Computed values

formula & case & method & remark & workfunction [eV] \\
\hline
VOCl & point defect Se$_\text{Cl}$ in a sheet, with 25% selenium & DFT-LDA & doubtful & 5.11 \\